Calculated properties

According to r²SCAN, an In atom (neighbours O at 2.08, 2.12 and 2.14 Å; nearest metal Zn at 3.08 Å; 2.92 Å from the defect) with the most spin in its sphere at an O vacancy holding one H (charge 0; as H on metal; the missing O was bonded to 2 Ga and 1 Zn; nearest metals Ga at 1.8 Å, Ga at 1.8 Å, In at 3.0 Å, Zn at 3.1 Å and Zn at 4.0 Å) in underdense amorphous InGaZnO4 of density 5.24 g/cm³ (remark: not checked against measurements; a learned potential made the glass; this method's Ga and In couplings were 30 to 70% too small in two measured radicals; the isotropic part lacks core polarization; this form is never the stable one in HSE06) has an isotropic ¹¹⁵In hyperfine coupling of 7109 MHz, a principal ¹¹⁵In hyperfine value (smallest in size) of 7007 MHz, a principal ¹¹⁵In hyperfine value (middle in size) of 7009 MHz and a principal ¹¹⁵In hyperfine value (largest in size) of 7313 MHz.

According to HSE06 on r2SCAN geometries, an In atom (neighbours O at 2.07, 2.15, 2.22 and 2.23 Å; nearest metal Zn at 3.12 Å; 2.8 Å from the defect) with the most spin in its sphere at an O vacancy holding one H (charge 0; as H on metal; the missing O was bonded to 3 In; nearest metals In at 2.0 Å, In at 2.3 Å, Zn at 2.8 Å, In at 2.8 Å and Zn at 3.2 Å) in amorphous indium zinc oxide with an atomic In:Zn ratio of 1:1 (remark: not checked against measurements; a learned potential made the glass; it may ionize in a larger cell; this method's Ga and In couplings were 30 to 70% too small in two measured radicals; the isotropic part lacks core polarization; this form is never the stable one in HSE06) has an isotropic ¹¹⁵In hyperfine coupling of 3218 MHz, a principal ¹¹⁵In hyperfine value (smallest in size) of 3146 MHz, a principal ¹¹⁵In hyperfine value (middle in size) of 3158 MHz and a principal ¹¹⁵In hyperfine value (largest in size) of 3349 MHz.

According to HSE06 on r2SCAN geometries, an In atom (neighbours O at 2.07, 2.08, 2.11 and 2.12 Å; nearest metal Zn at 2.91 Å; 4.34 Å from the defect) at an O vacancy with one H 3.6 Å away (charge 0; as H on metal; the missing O was bonded to 1 In, 1 Ga and 2 Zn; the metals nearest to the vacant site are In at 2.0 Å, In at 2.0 Å, Zn at 2.1 Å, Ga at 2.6 Å and Zn at 3.3 Å) in amorphous oxide with a metal composition of In:Ga:Zn = 1:1:2 (remark: not checked against measurements; a learned potential made the glass; it may ionize in a larger cell; this method's Ga and In couplings were 30 to 70% too small in two measured radicals; the isotropic part lacks core polarization; this form is never the stable one in HSE06) has an isotropic ¹¹⁵In hyperfine coupling of 147 MHz, a principal ¹¹⁵In hyperfine value (smallest in size) of 145 MHz, a principal ¹¹⁵In hyperfine value (middle in size) of 146 MHz and a principal ¹¹⁵In hyperfine value (largest in size) of 150 MHz.

At the HSE06 on r2SCAN geometries level, an In atom (neighbours O at 2.11, 2.14, 2.19, 2.24, 2.27 and 2.40 Å; nearest metal Ga at 2.93 Å; 4.45 Å from the defect) at an O vacancy holding one H (charge 0; as H on metal; the missing O was bonded to 1 In and 2 Ga; nearest metals In at 2.1 Å, Ga at 2.1 Å, Ga at 2.2 Å, Ga at 3.1 Å and In at 3.4 Å) in amorphous indium gallium oxide with an atomic In:Ga ratio of 1:1 (remark: not checked against measurements; a learned potential made the glass; this method's Ga and In couplings were 30 to 70% too small in two measured radicals; the isotropic part lacks core polarization; this form is never the stable one in HSE06) shows an isotropic ¹¹⁵In hyperfine coupling of 67.3 MHz, a principal ¹¹⁵In hyperfine value (smallest in size) of 65.3 MHz, a principal ¹¹⁵In hyperfine value (middle in size) of 65.4 MHz and a principal ¹¹⁵In hyperfine value (largest in size) of 71.1 MHz.

At the LAK on r2SCAN geometries level, an In atom (neighbours O at 2.03, 2.04, 2.11, 2.24 and 2.44 Å; nearest metal In at 3.00 Å; 3.77 Å from the defect) at an O vacancy holding one H (charge 0; as H on metal; the missing O was bonded to 4 In; nearest metals In at 1.8 Å, In at 2.4 Å, In at 2.7 Å, In at 2.7 Å and Zn at 3.4 Å) in amorphous indium zinc oxide with an atomic In:Zn ratio of 5:1 (remark: not checked against measurements; a learned potential made the glass; it may ionize in a larger cell; the isotropic part lacks core polarization; this form is never the stable one in HSE06) shows an isotropic ¹¹⁵In hyperfine coupling of 5.4 MHz, a principal ¹¹⁵In hyperfine value (smallest in size) of -4.9 MHz, a principal ¹¹⁵In hyperfine value (middle in size) of -8.4 MHz and a principal ¹¹⁵In hyperfine value (largest in size) of 29.6 MHz.

At the HSE06 on r2SCAN geometries level, an In atom (neighbours O at 2.10, 2.14, 2.15, 2.16 and 2.36 Å; nearest metal In at 3.23 Å; 3.93 Å from the defect) at an O vacancy with one H 3.6 Å away (charge 0; as H on metal; the missing O was bonded to 2 In and 2 Zn; the metals nearest to the vacant site are In at 1.9 Å, In at 2.2 Å, Zn at 2.3 Å, Zn at 2.5 Å and In at 3.5 Å) in amorphous oxide with a metal composition of In:Ga:Zn = 1:1:4 (remark: not checked against measurements; a learned potential made the glass; it may ionize in a larger cell; this method's Ga and In couplings were 30 to 70% too small in two measured radicals; the isotropic part lacks core polarization; this form is never the stable one in HSE06) shows an isotropic ¹¹⁵In hyperfine coupling of 47.4 MHz, a principal ¹¹⁵In hyperfine value (smallest in size) of 45.9 MHz, a principal ¹¹⁵In hyperfine value (middle in size) of 46.1 MHz and a principal ¹¹⁵In hyperfine value (largest in size) of 50.3 MHz.

According to LAK on r2SCAN geometries, an In atom (neighbours O at 2.06, 2.13, 2.14, 2.19, 2.26 and 2.53 Å; nearest metal Ga at 3.07 Å; 4.97 Å from the defect) at an O vacancy with one H 4.0 Å away (charge 0; as H on metal; the missing O was bonded to 2 In and 2 Ga; the metals nearest to the vacant site are In at 1.7 Å, Zn at 1.8 Å, Ga at 2.2 Å, Ga at 3.2 Å and Ga at 3.6 Å) in amorphous oxide with a metal composition of In:Ga:Zn = 2:3:1 (remark: not checked against measurements; a learned potential made the glass; it may ionize in a larger cell; the isotropic part lacks core polarization; this form is never the stable one in HSE06) has an isotropic ¹¹⁵In hyperfine coupling of 84.0 MHz, a principal ¹¹⁵In hyperfine value (smallest in size) of 82.0 MHz, a principal ¹¹⁵In hyperfine value (middle in size) of 83.0 MHz and a principal ¹¹⁵In hyperfine value (largest in size) of 87.0 MHz.

At the r²SCAN level, an In atom (neighbours O at 2.09, 2.11, 2.12 and 2.22 Å; nearest metal Zn at 2.99 Å; 1.99 Å from the defect) with the most spin in its sphere at an O vacancy with one H 2.0 Å away (charge 0; as H on metal; the missing O was bonded to 2 In and 2 Zn; the metals nearest to the vacant site are Zn at 1.9 Å, In at 2.0 Å, In at 2.2 Å, Zn at 3.0 Å and Zn at 3.3 Å) in amorphous In-Zn oxide (In:Zn = 1:2) (remark: not checked against measurements; a learned potential made the glass; it may ionize in a larger cell; this method's Ga and In couplings were 30 to 70% too small in two measured radicals; the isotropic part lacks core polarization; this form is never the stable one in HSE06) shows an isotropic ¹¹⁵In hyperfine coupling of 1425 MHz, a principal ¹¹⁵In hyperfine value (smallest in size) of 1364 MHz, a principal ¹¹⁵In hyperfine value (middle in size) of 1368 MHz and a principal ¹¹⁵In hyperfine value (largest in size) of 1543 MHz.

At the HSE06 on r2SCAN geometries level, the metal with the most spin at an O vacancy holding one H (charge 0; with one electron trapped on metals) in amorphous In-Ga-Zn oxide (In:Ga:Zn = 3:1:1) (remark: not checked against measurements; a learned potential made the glass; this method's Ga and In couplings were 30 to 70% too small in two measured radicals; the isotropic part lacks core polarization; such forms are almost never the stable ones; most sites may ionize in a larger cell; some sites have a separate and much higher structure than the next lower charge's) shows an isotropic ¹¹⁵In hyperfine coupling (mean over 8 sites where that is In) of 3865 MHz, an isotropic ¹¹⁵In hyperfine coupling (lowest of 8 sites where that is In) of 2367 MHz, an isotropic ¹¹⁵In hyperfine coupling (highest of 8 sites where that is In) of 5025 MHz and a scatter (1σ) of the isotropic ¹¹⁵In hyperfine coupling (over 8 sites where that is In) of 1180 MHz.

According to HSE06 on r2SCAN geometries, an In atom (neighbours O at 2.12, 2.17, 2.19 and 2.52 Å; nearest metal Zn at 3.09 Å; 2.81 Å from the defect) with the most spin in its sphere at an O vacancy holding one H (charge 0; as H on metal; the missing O was bonded to 1 In, 1 Ga and 2 Zn; nearest metals Ga at 1.9 Å, Zn at 2.0 Å, Zn at 2.3 Å, In at 2.8 Å and Ga at 3.6 Å) in amorphous oxide with a metal composition of In:Ga:Zn = 1:3:6 (remark: not checked against measurements; a learned potential made the glass; it may ionize in a larger cell; this method's Ga and In couplings were 30 to 70% too small in two measured radicals; the isotropic part lacks core polarization; this form is never the stable one in HSE06) has an isotropic ¹¹⁵In hyperfine coupling of 6263 MHz, a principal ¹¹⁵In hyperfine value (smallest in size) of 6194 MHz, a principal ¹¹⁵In hyperfine value (middle in size) of 6198 MHz and a principal ¹¹⁵In hyperfine value (largest in size) of 6395 MHz.

At the HSE06 on r2SCAN geometries level, an In atom (neighbours O at 2.10, 2.10, 2.20, 2.21, 2.26 and 2.34 Å; nearest metal Ga at 3.08 Å; 4.64 Å from the defect) at an O vacancy holding one H (charge 0; as H on metal; the missing O was bonded to 1 In and 2 Ga; nearest metals Ga at 1.7 Å, In at 2.1 Å, Ga at 2.4 Å, In at 3.0 Å and Ga at 3.6 Å) in amorphous In-Ga oxide (In:Ga = 1:2) (remark: not checked against measurements; a learned potential made the glass; it may ionize in a larger cell; this method's Ga and In couplings were 30 to 70% too small in two measured radicals; the isotropic part lacks core polarization; this form is never the stable one in HSE06) shows an isotropic ¹¹⁵In hyperfine coupling of 88.0 MHz, a principal ¹¹⁵In hyperfine value (smallest in size) of 85.0 MHz, a principal ¹¹⁵In hyperfine value (middle in size) of 86.0 MHz and a principal ¹¹⁵In hyperfine value (largest in size) of 93.0 MHz.